Calculated properties

rev-vdW-DF2 predicts that the H in-diffusion saddle point for the mixed Al–Rh termination of RhAl(110) (adsorbed hydrogen at 10.6 atoms per nm² (8 per cell), only the most loosely bound atom going subsurface, between its most favorable sites on the surface and at most 2.15 Å below it) has a largest displacement of a host atom (in the cell, from all its H atoms together) of 0.21 Å and a strain energy of the host lattice (in the cell, from all its H atoms together) of 0.56 eV.

r2SCAN meta-GGA gives an In atom (bonded to 6 O; to 5 O without the defect; 3.07 Å from the defect) at interstitial H (charge -1; as a hydroxyl; nearest metals Zn at 2.1 Å, In at 2.4 Å, Zn at 2.5 Å, Zn at 2.6 Å and Zn at 2.9 Å) in amorphous indium gallium zinc oxide with an atomic ratio of In:Ga:Zn = 5:1:6 (remark: not checked against measurements; a learned potential made the glass; the structure isn't a minimum in HSE06; it may ionize in a larger cell; metals trap two of the electrons, and in HSE06 such forms are almost never as stable as charge +1; includes a lasting rearrangement of the glass; without the cell's charged background, about 0.2 eV higher per unit of positive charge; with the core hole its sign may differ) an initial-state In 1s binding-energy shift (relative to its element's mean in the defect-free film) of 0.44 eV and an initial-state In 1s binding-energy shift (relative to the same atom without the defect) of 0.34 eV.

ωB97M-V//ωB97X-D3(BJ) predicts that the gas-phase dissociative ionization e⁻ + AlMe(nPr) → Al(nPr) + CH3⁺ + 2 e⁻ (remark: not checked against measurements) has a thermochemical threshold energy at 0 K of 11.55 eV.

r2SCAN ΔSCF on r2SCAN+rVV10 geometries predicts that a C atom (bonded to 3 H and C) of intact adsorbed MeCHO on uncovered (110) face of molybdenum (surface coverage 0.89 nm⁻²) (remark: not checked against measurements) has a core-level C 1s binding-energy shift (relative to C bonded to 3 H and C in gaseous MeCHO, after adding the adsorbate-free surface's work function) of -2.15 eV, an initial-state part of the C 1s shift (relative to C bonded to 3 H and C in gaseous MeCHO, after adding the adsorbate-free surface's work function) of 0.44 eV and a final-state (screening) part of the C 1s shift (relative to C bonded to 3 H and C in gaseous MeCHO, after adding the adsorbate-free surface's work function) of -2.59 eV.

r2SCAN meta-GGA predicts that C (Fd-3m, No. 227) (shear plane (111), shear direction [-1-12], remaining stresses zero) has a stiffness of the softest long-wavelength acoustic wave (at 26.2% shear strain) of 153.9 GPa.

ωB97M-V/SMD//B3LYP-D4 gives the third intermediate in the aqueous cleavage of the Si-N bond of Si(NH2)2(OH)-NHSiH3 (a cluster model of silicon nitride) by H2SO4 (3 further explicit waters, etchant at 1 mol/L, its parts already together, associative path; at this point: adduct) a Si-N Wiberg bond order (bond to the leaving group) of 0.79, an intrinsic atomic orbital charge on the central Si of 1.79 e and an intrinsic atomic orbital charge on the leaving N of -1.18 e.

LAK on r2SCAN geometries gives an In atom (bonded to 5 O; 3.18 Å from the defect) at an O vacancy holding one H (charge +1; as H on metal; the missing O was bonded to 2 In, 1 Ga and 1 Zn; nearest metals Zn at 2.1 Å, Ga at 2.2 Å, In at 2.6 Å, In at 2.7 Å and Ga at 3.3 Å) in a-InGaZnO4 (low density, 4.75 g/cc) (remark: such values missed their lab check, which had only other elements; a learned potential made the glass; the sign means little, as η is near 1) a quadrupole coupling C_Q of ¹¹⁵In of -103 MHz.

PBEsol ΔSCF on r2SCAN+rVV10 geometries gives a surface W atom (bonded to H and 10 W; level with the adsorbate-free surface's top heavy atom; one of 2 alike) beside reacted NH2 (split into NH (on W) and H (on W)) on bare W(110) (coverage 0.88 per nm²) (remark: its lab check passed, but had no case like this; other products may be lower) a core-level W 4f7/2 binding energy (from the Fermi level, calibrated to one measured line) of 31.23 eV and a core-level W 4f7/2 binding-energy shift (relative to the substrate's own line) of -0.16 eV.

vdW-DF2 gives adsorbed AlCl3 on bare Ru(10-10) (undissociated, 1.09 molecules/nm²) (remark: the same calculation in r2SCAN+rVV10 missed its lab check) an adsorption energy (against half a free Al2Cl6 molecule) of -1.56 eV.

harmonic transition-state theory on optB88-vdW//rev-vdW-DF2 gives the reaction CH3CH2OH* → CH3CH2O* + H* on Co(0001) (remark: the same calculation in rev-vdW-DF2 missed its lab check on barriers) a log10 of the forward rate constant in s⁻¹ (200 °C) of 6.2, a log10 of the forward rate constant in s⁻¹ (300 °C) of 7.3, a log10 of the forward rate constant in s⁻¹ (400 °C) of 8.1, a log10 of the backward rate constant in s⁻¹ (300 °C, per site at unit coverages) of 0.2 and a log10 of the reaction probability per collision from the gas (300 °C) of -3.2.

DFT-LDA gives wurtzite GaN with charge-compensating vacancies on 4.17% of cation sites and 4.17% of N sites (Ga46N46 supercell, zero stress, monodomain) an elastic constant C11 of 312 GPa, an elastic constant C12 of 118 GPa, an elastic constant C13 of 84 GPa, an elastic constant C33 of 332 GPa and an elastic constant C44 of 76 GPa.

transition-state theory on rev-vdW-DF2//r2SCAN+rVV10 gives the reaction RuCp2 → C10H9Ru* + H* (by C-H scission, on the surface's metal atoms; RuCp2 = bis(cyclopentadienyl)ruthenium) at a full inhibitor layer of butanal (bound by butanal → C4H7O* + ½ H2; 5.6 per nm²) on clean (100)-oriented TiN surface (in-plane cell area 1.78 nm², pressure of the gas 10 Pa) (remark: not checked against measurements; from a constrained structure, not a true saddle; its electronic state is in doubt; the final products' energy is unknown; with estimated vibrations) a log10 of the net rate per site in s⁻¹, ignoring competing reactions (150 °C) of -61.6, a log10 of the net rate per site in s⁻¹, ignoring competing reactions (250 °C) of -49.8 and a log10 of the net rate per site in s⁻¹, ignoring competing reactions (350 °C) of -41.7.